Computed values

gas-phase dissociation C6F12O → i-C3F7 + CF3CF2CO, parent molecule: perfluoro(2-methyl-3-pentanone)
functional: B2GP-PLYP-D3(BJ)//ωB97X-D3(BJ)
remark: not checked against measurements
dissociation energy at 0 K: 3.12 eV

removal of one iodine atom from an isolated AlBr2I molecule to leave AlBr2
functional: CCSD(T)//ωB97X-D3(BJ)
remark: not checked against measurements
dissociation energy at 0 K: 3.37 eV

gas-phase dissociation SiMe3(vinyl) → SiMe3 + C2H3
functional: CCSD(T)//ωB97X-D3(BJ)
remark: not checked against measurements
dissociation energy at 0 K: 4.30 eV

the gas-phase dissociation YH(NHMe)2 → YH(NHMe) + NHMe
functional: B2GP-PLYP-D3(BJ)//ωB97X-D3(BJ)
remark: not checked against measurements
dissociation energy at 0 K: 3.92 eV

the gas-phase dissociation PtMe3 → PtMe2 + CH3
functional: r2SCAN-D4//ωB97X-D3(BJ)
remark: not checked against measurements
dissociation energy at 0 K: 1.29 eV

loss of O2CH from In(O2CH)3 to give In(O2CH)2 in the gas phase
functional: ωB97M-V//ωB97X-D3(BJ)
remark: not checked against measurements
dissociation energy at 0 K: 4.22 eV

gas-phase dissociation InCl(NEtMe) → InCl + NEtMe
functional: CCSD(T)//ωB97X-D3(BJ)
remark: not checked against measurements
dissociation energy at 0 K: 0.50 eV

removal of one oxygen atom from an isolated CH2CHO molecule to leave C2H3, parent molecule: vinoxy radical
functional: ωB97M-V//ωB97X-D3(BJ)
remark: not checked against measurements
dissociation energy at 0 K: 5.51 eV

removal of one chlorine atom from an isolated TaF3Cl2 molecule to leave TaF3Cl
functional: ωB97M-V//ωB97X-D3(BJ)
remark: not checked against measurements
dissociation energy at 0 K: 4.12 eV

the gas-phase dissociation CoClBr2 → CoClBr + Br
functional: ωB97M-V//ωB97X-D3(BJ)
remark: not checked against measurements
dissociation energy at 0 K: 1.00 eV

reaction Al(OAc)(g) → Al(g) + OAc(g)
functional: CCSD(T)//ωB97X-D3(BJ)
remark: not checked against measurements
dissociation energy at 0 K: 5.43 eV

loss of CO from GaH3(CO) to give GaH3 in the gas phase
functional: ωB97M-V//ωB97X-D3(BJ)
remark: not checked against measurements
dissociation energy at 0 K: 0.27 eV

the gas-phase dissociation BH2(OiPr) → BH(OiPr) + H
functional: r2SCAN-D4//ωB97X-D3(BJ)
remark: not checked against measurements
dissociation energy at 0 K: 4.20 eV

removal of one chlorine atom from an isolated SiCl3(NH3) molecule to leave SiCl2(NH3)
functional: CCSD(T)//ωB97X-D3(BJ)
remark: not checked against measurements
dissociation energy at 0 K: 2.20 eV

gas-phase dissociation SnCl2(NCMe) → SnCl(NCMe) + Cl, NCMe: acetonitrile
functional: B2GP-PLYP-D3(BJ)//ωB97X-D3(BJ)
remark: not checked against measurements
dissociation energy at 0 K: 4.05 eV

gas-phase dissociation GeMeBr3 → GeBr3 + CH3
functional: ωB97M-V//ωB97X-D3(BJ)
remark: not checked against measurements
dissociation energy at 0 K: 3.18 eV

SiH2N + H dissociation channel of the isolated SiH2=NH molecule, parent molecule: silanimine
functional: PBE0-D3(BJ)//ωB97X-D3(BJ)
remark: not checked against measurements
dissociation energy at 0 K: 4.50 eV

removal of one hydrogen atom from an isolated SnHI molecule to leave SnI
functional: CCSD(T)//ωB97X-D3(BJ)
remark: not checked against measurements
dissociation energy at 0 K: 2.47 eV

gas-phase dissociation Hthd → (CH3)2CC(OH)CHC(O)C(CH3)3 + CH3, parent molecule: 2,2,6,6-tetramethyl-3,5-heptanedione (enol)
functional: B2GP-PLYP-D3(BJ)//ωB97X-D3(BJ)
remark: not checked against measurements
dissociation energy at 0 K: 3.10 eV

vapor-phase CH2FCH2F splitting into two neutral CH2F species, parent molecule: 1,2-difluoroethane
functional: PBE0-D3(BJ)//ωB97X-D3(BJ)
remark: not checked against measurements
dissociation energy at 0 K: 3.78 eV

loss of OH from FeO(OH) to give FeO in the gas phase
functional: r2SCAN-D4//ωB97X-D3(BJ)
remark: not checked against measurements; the double hybrid and the other functionals disagree; a ground state's spin is unsure
dissociation energy at 0 K: 3.79 eV

gas-phase dissociation c-C3F6O → C2F3O (SMILES F[C]1OC1(F)F) + CF3, parent molecule: hexafluoropropylene oxide
functional: ωB97M-V//ωB97X-D3(BJ)
remark: not checked against measurements
dissociation energy at 0 K: 4.27 eV

gas-phase dissociation CH2NHMe → CH2=NH + CH3, parent molecule: methylaminomethyl radical
functional: PBE0-D3(BJ)//ωB97X-D3(BJ)
remark: not checked against measurements
dissociation energy at 0 K: 1.05 eV

the gas-phase dissociation Pt(C2H4)(CO)2 → Pt(CO)2 + C2H4
functional: PBE0-D3(BJ)//ωB97X-D3(BJ)
remark: not checked against measurements
dissociation energy at 0 K: 1.22 eV

removal of one chlorine atom from an isolated LaCl2(SH) molecule to leave LaCl(SH)
functional: r2SCAN-D4//ωB97X-D3(BJ)
remark: not checked against measurements
dissociation energy at 0 K: 5.30 eV

removal of one bromine atom from an isolated GaClBr molecule to leave GaCl
functional: CCSD(T)//ωB97X-D3(BJ)
remark: not checked against measurements
dissociation energy at 0 K: 1.41 eV

removal of one bromine atom from an isolated MoBr(CO) molecule to leave Mo(CO)
functional: PBE0-D3(BJ)//ωB97X-D3(BJ)
remark: not checked against measurements
dissociation energy at 0 K: 4.17 eV

loss of PF3 from Ni(CO)2(PF3) to give Ni(CO)2 in the gas phase
functional: B2GP-PLYP-D3(BJ)//ωB97X-D3(BJ)
remark: not checked against measurements
dissociation energy at 0 K: 1.54 eV

gas-phase dissociation SiMe2(OMe) → SiMe2 + OCH3
functional: ωB97M-V//ωB97X-D3(BJ)
remark: not checked against measurements
dissociation energy at 0 K: 3.59 eV

reaction Fe(CO)(g) → Fe(g) + CO(g)
functional: PBE0-D3(BJ)//ωB97X-D3(BJ)
remark: not checked against measurements; a ground state's spin is unsure; the neutral has a lower form
dissociation energy at 0 K: 0.56 eV

removal of one oxygen atom from an isolated SbOCl2 molecule to leave SbCl2
functional: r2SCAN-D4//ωB97X-D3(BJ)
remark: not checked against measurements
dissociation energy at 0 K: 3.14 eV

the gas-phase dissociation SnCl4(NCMe) → SnCl3(NCMe) + Cl, NCMe: acetonitrile
functional: ωB97M-V//ωB97X-D3(BJ)
remark: not checked against measurements
dissociation energy at 0 K: 3.46 eV